r²SCAN+rVV10 run on LiHF (space group Fmmm) finished: hole mass (along b) = 1.6 m_e, hole mass (along a) = 1.6 m_e
r²SCAN+rVV10 run on Rb2InP2S7 (space group C2/m) finished: hole mass (along b) = 1.4 m_e, hole mass (at 19° from the normal to the ab plane) = 4.0 m_e, hole mass (at 19° from a) = 29 m_e
r²SCAN+rVV10 run on RbPu2Br7 (space group Cmmm) finished: hole mass (along a) = 40 m_e, hole mass (along b) = 47 m_e
r²SCAN+U+rVV10 run on RbMgMnCl6 (space group C2) finished: hole mass (at 4° from a) = 5.0 m_e, hole mass (along b) = 17 m_e, hole mass (at 4° from the normal to the ab plane) = 50 m_e
r²SCAN+rVV10 run on C6H10CuLi2O11 (space group P-1) finished: hole mass (at 19° from the normal to the ab plane) = 23 m_e
DFT (r2SCAN) run on AgPdO2 (space group C2/m) finished: hole mass (along b) = 1.4 m_e, hole mass (at 15° from c) = 1.8 m_e, hole mass (at 15° from the normal to the bc plane) = 4.0 m_e
r²SCAN+rVV10 run on Rb2YScSe4 (space group P2/m) finished: hole mass (along a) = 0.47 m_e, hole mass (along b) = 0.50 m_e, hole mass (normal to the ab plane) = 3.6 m_e
r²SCAN+rVV10 run on SrRe2O8 (space group P-3m1) finished: hole mass (in the ab plane) = 26 m_e, hole mass (along c) = 2.7 m_e